Simulation summary

compound  symmetry  method  result
Y2CuS4  P21/m  DFT-r2SCAN  zz component of the Cu electric-field-gradient tensor in its principal axis system 4.18 ×10²¹ V/m²; Cu-site field-gradient asymmetry parameter 0.73; Cu NQCC (absolute value) 22.3 MHz; highest Cu NQR frequency 12.1 MHz
Rb3YSc2Te6  C2/m  r²SCAN+rVV10  zz component of the Y electric-field-gradient tensor in its principal axis system 0.51 ×10²¹ V/m²; Y-site field-gradient asymmetry parameter 0.43; zz component of the Sc electric-field-gradient tensor in its principal axis system -0.122 ×10²¹ V/m²; Sc-site field-gradient asymmetry parameter 0.60; Sc NQCC (absolute value) 0.648 MHz; highest Sc NQR frequency 0.134 MHz
KCu4Se3  P4/mmm  DFT-r2SCAN  zz component of the K electric-field-gradient tensor in its principal axis system -0.52 ×10²¹ V/m²; K-site field-gradient asymmetry parameter 0.00; K NQCC (absolute value) 0.765 MHz; highest K NQR frequency 0.382 MHz; zz component of the Cu electric-field-gradient tensor in its principal axis system -3.24 ×10²¹ V/m²; Cu-site field-gradient asymmetry parameter 0.17
Nb4MnRu5  C2/m  DFT-r2SCAN  zz component of the Mn electric-field-gradient tensor in its principal axis system -2.11 ×10²¹ V/m²; Mn-site field-gradient asymmetry parameter 0.51; Mn NQCC (absolute value) 16.8 MHz; highest Mn NQR frequency 4.82 MHz
BaLaPd2In4  Amm2  DFT-r2SCAN  zz component of the Ba electric-field-gradient tensor in its principal axis system 5.46 ×10²¹ V/m²; Ba-site field-gradient asymmetry parameter 0.03; Ba NQCC (absolute value) 31.1 MHz; highest Ba NQR frequency 15.6 MHz; zz component of the La electric-field-gradient tensor in its principal axis system 12.6 ×10²¹ V/m²; La-site field-gradient asymmetry parameter 0.39
KNaBr2  R-3m  r²SCAN+rVV10  zz component of the K electric-field-gradient tensor in its principal axis system -0.78 ×10²¹ V/m²; K-site field-gradient asymmetry parameter 0.00; K NQCC (absolute value) 1.14 MHz; highest K NQR frequency 0.569 MHz; zz component of the Na electric-field-gradient tensor in its principal axis system 0.183 ×10²¹ V/m²; Na-site field-gradient asymmetry parameter 0.00
C14H17F2NO4  P-1  r²SCAN+rVV10  zz component of the N electric-field-gradient tensor in its principal axis system -9.64 ×10²¹ V/m²; N-site field-gradient asymmetry parameter 0.04; N NQCC (absolute value) 4.77 MHz; highest N NQR frequency 3.62 MHz
KEuCr2O8  C2/m  DFT-r2SCAN  zz component of the K electric-field-gradient tensor in its principal axis system -1.83 ×10²¹ V/m²; K-site field-gradient asymmetry parameter 0.19; K NQCC (absolute value) 2.67 MHz; highest K NQR frequency 1.34 MHz; zz component of the Cr electric-field-gradient tensor in its principal axis system 1.10 ×10²¹ V/m²; Cr-site field-gradient asymmetry parameter 0.83
K2Na(CO3)(HCO3)·2H2O  Pnma  r²SCAN+rVV10  zz component of the K electric-field-gradient tensor in its principal axis system -1.74 ×10²¹ V/m²; K-site field-gradient asymmetry parameter 0.75; K NQCC (absolute value) 2.53 MHz; highest K NQR frequency 1.38 MHz; zz component of the Na electric-field-gradient tensor in its principal axis system 1.90 ×10²¹ V/m²; Na-site field-gradient asymmetry parameter 0.40
K2SrCdSb2  Pmc21  r²SCAN+rVV10  zz component of the Sr electric-field-gradient tensor in its principal axis system 2.22 ×10²¹ V/m²; Sr-site field-gradient asymmetry parameter 0.03; Sr NQCC (absolute value) 16.4 MHz; highest Sr NQR frequency 2.73 MHz; zz component of the Cd electric-field-gradient tensor in its principal axis system -4.31 ×10²¹ V/m²; Cd-site field-gradient asymmetry parameter 0.89
La8NiAl2  C2/m  DFT-r2SCAN  zz component of the Ni electric-field-gradient tensor in its principal axis system 8.82 ×10²¹ V/m²; Ni-site field-gradient asymmetry parameter 0.31; Ni NQCC (absolute value) 34.5 MHz; highest Ni NQR frequency 17.5 MHz; zz component of the Al electric-field-gradient tensor in its principal axis system -1.26 ×10²¹ V/m²; Al-site field-gradient asymmetry parameter 0.74
K2AuP  Cmcm  r²SCAN+rVV10  zz component of the K electric-field-gradient tensor in its principal axis system -1.22 ×10²¹ V/m²; K-site field-gradient asymmetry parameter 0.86; K NQCC (absolute value) 1.77 MHz; highest K NQR frequency 0.989 MHz; zz component of the P electric-field-gradient tensor in its principal axis system -3.75 ×10²¹ V/m²; P-site field-gradient asymmetry parameter 0.20
PdAu2Bi  Pmmn  DFT-r2SCAN  zz component of the Pd electric-field-gradient tensor in its principal axis system -1.98 ×10²¹ V/m²; Pd-site field-gradient asymmetry parameter 0.94; Pd NQCC (absolute value) 31.7 MHz; highest Pd NQR frequency 8.46 MHz; zz component of the Bi electric-field-gradient tensor in its principal axis system -19.8 ×10²¹ V/m²; Bi-site field-gradient asymmetry parameter 0.98
PbYb2AlF9  P-1  DFT-r2SCAN  zz component of the Pb electric-field-gradient tensor in its principal axis system -143 ×10²¹ V/m²; Pb-site field-gradient asymmetry parameter 0.03; zz component of the Al electric-field-gradient tensor in its principal axis system 0.46 ×10²¹ V/m²; Al-site field-gradient asymmetry parameter 0.22; Al NQCC (absolute value) 1.63 MHz; highest Al NQR frequency 0.485 MHz
HfZrP2  P63mc  DFT-r2SCAN  zz component of the Hf electric-field-gradient tensor in its principal axis system -8.19 ×10²¹ V/m²; Hf-site field-gradient asymmetry parameter 0.00; Hf NQCC (absolute value) 667 MHz; highest Hf NQR frequency 143 MHz; zz component of the Zr electric-field-gradient tensor in its principal axis system -3.20 ×10²¹ V/m²; Zr-site field-gradient asymmetry parameter 0.00
Ca2LaMoO6  P21/c  r²SCAN+U  zz component of the Ca electric-field-gradient tensor in its principal axis system -3.51 ×10²¹ V/m²; Ca-site field-gradient asymmetry parameter 0.89; Ca NQCC (absolute value) 3.46 MHz; highest Ca NQR frequency 0.679 MHz; zz component of the La electric-field-gradient tensor in its principal axis system -13.6 ×10²¹ V/m²; La-site field-gradient asymmetry parameter 0.60
TlYV2O8  I-4m2  DFT-r2SCAN  zz component of the Tl electric-field-gradient tensor in its principal axis system 12.3 ×10²¹ V/m²; Tl-site field-gradient asymmetry parameter 0.00; zz component of the Y electric-field-gradient tensor in its principal axis system 7.34 ×10²¹ V/m²; Y-site field-gradient asymmetry parameter 0.00
Y11Mn12C18  I-43m  DFT-r2SCAN  zz component of the Mn electric-field-gradient tensor in its principal axis system 5.01 ×10²¹ V/m²; Mn-site field-gradient asymmetry parameter 0.64; Mn NQCC (absolute value) 40.0 MHz; highest Mn NQR frequency 11.2 MHz
LaMg2Al  Cmcm  DFT-r2SCAN  zz component of the La electric-field-gradient tensor in its principal axis system 7.98 ×10²¹ V/m²; La-site field-gradient asymmetry parameter 0.78; La NQCC (absolute value) 39.8 MHz; highest La NQR frequency 7.96 MHz; zz component of the Mg electric-field-gradient tensor in its principal axis system -0.43 ×10²¹ V/m²; Mg-site field-gradient asymmetry parameter 0.53
BaYAgS3  C2/m  r²SCAN+rVV10  zz component of the Y electric-field-gradient tensor in its principal axis system -2.04 ×10²¹ V/m²; Y-site field-gradient asymmetry parameter 0.45
C2H7N  P21/c  r²SCAN+rVV10  zz component of the N electric-field-gradient tensor in its principal axis system -8.83 ×10²¹ V/m²; N-site field-gradient asymmetry parameter 0.29; N NQCC (absolute value) 4.36 MHz; highest N NQR frequency 3.59 MHz
La2AgIn  Pmm2  DFT-r2SCAN  zz component of the Ag electric-field-gradient tensor in its principal axis system 3.83 ×10²¹ V/m²; Ag-site field-gradient asymmetry parameter 0.32; zz component of the In electric-field-gradient tensor in its principal axis system 6.10 ×10²¹ V/m²; In-site field-gradient asymmetry parameter 0.40; In NQCC (absolute value) 114 MHz; highest In NQR frequency 18.7 MHz
Sc4TiAs5  I4/m  DFT-r2SCAN  zz component of the Sc electric-field-gradient tensor in its principal axis system 0.61 ×10²¹ V/m²; Sc-site field-gradient asymmetry parameter 0.26; Sc NQCC (absolute value) 3.24 MHz; highest Sc NQR frequency 0.688 MHz; zz component of the Ti electric-field-gradient tensor in its principal axis system 1.73 ×10²¹ V/m²; Ti-site field-gradient asymmetry parameter 0.00
Mn2PdTe4  C2/m  DFT-r2SCAN  zz component of the Mn electric-field-gradient tensor in its principal axis system 0.31 ×10²¹ V/m²; Mn-site field-gradient asymmetry parameter 0.69; Mn NQCC (absolute value) 2.45 MHz; highest Mn NQR frequency 0.683 MHz; zz component of the Pd electric-field-gradient tensor in its principal axis system -0.74 ×10²¹ V/m²; Pd-site field-gradient asymmetry parameter 0.35
Cs2CuF6  I4/mmm  DFT-r2SCAN  zz component of the Cs electric-field-gradient tensor in its principal axis system -0.40 ×10²¹ V/m²; Cs-site field-gradient asymmetry parameter 0.00; Cs NQCC (absolute value) 0.034 MHz; highest Cs NQR frequency 0.007 MHz; zz component of the Cu electric-field-gradient tensor in its principal axis system 14.4 ×10²¹ V/m²; Cu-site field-gradient asymmetry parameter 0.00
Cs2RbCoF6  Immm  r²SCAN+U  zz component of the Cs electric-field-gradient tensor in its principal axis system -0.78 ×10²¹ V/m²; Cs-site field-gradient asymmetry parameter 0.88; Cs NQCC (absolute value) 0.064 MHz; highest Cs NQR frequency 0.013 MHz; zz component of the Rb electric-field-gradient tensor in its principal axis system -0.55 ×10²¹ V/m²; Rb-site field-gradient asymmetry parameter 0.74
Hf3RhO  Cmcm  DFT-r2SCAN  zz component of the Rh electric-field-gradient tensor in its principal axis system 13.1 ×10²¹ V/m²; Rh-site field-gradient asymmetry parameter 0.46; zz component of the O electric-field-gradient tensor in its principal axis system -1.28 ×10²¹ V/m²; O-site field-gradient asymmetry parameter 0.55; O NQCC (absolute value) 0.790 MHz; highest O NQR frequency 0.225 MHz
Cs4NdAc3S8  R-3m  r²SCAN+rVV10  zz component of the Ac electric-field-gradient tensor in its principal axis system 16.6 ×10²¹ V/m²; Ac-site field-gradient asymmetry parameter 0.21
Na2Al(OH)4Cl  P4/nmm  DFT-r2SCAN  zz component of the Na electric-field-gradient tensor in its principal axis system 1.54 ×10²¹ V/m²; Na-site field-gradient asymmetry parameter 0.04; Na NQCC (absolute value) 3.88 MHz; highest Na NQR frequency 1.94 MHz; zz component of the Al electric-field-gradient tensor in its principal axis system 0.31 ×10²¹ V/m²; Al-site field-gradient asymmetry parameter 0.00
Na3Tl3CaBr8  R-3m  r²SCAN+rVV10  zz component of the Ca electric-field-gradient tensor in its principal axis system 0.33 ×10²¹ V/m²; Ca-site field-gradient asymmetry parameter 0.00; Ca NQCC (absolute value) 0.330 MHz; highest Ca NQR frequency 0.071 MHz
Rb4LaY3Te8  R-3m  r²SCAN+rVV10  zz component of the La electric-field-gradient tensor in its principal axis system 1.72 ×10²¹ V/m²; La-site field-gradient asymmetry parameter 0.00; La NQCC (absolute value) 8.58 MHz; highest La NQR frequency 1.84 MHz; zz component of the Y electric-field-gradient tensor in its principal axis system 0.61 ×10²¹ V/m²; Y-site field-gradient asymmetry parameter 0.92
BaPt2In  P63/mmc  DFT-r2SCAN  zz component of the Ba electric-field-gradient tensor in its principal axis system -15.6 ×10²¹ V/m²; Ba-site field-gradient asymmetry parameter 0.00; Ba NQCC (absolute value) 89.0 MHz; highest Ba NQR frequency 44.5 MHz; zz component of the In electric-field-gradient tensor in its principal axis system 21.7 ×10²¹ V/m²; In-site field-gradient asymmetry parameter 0.00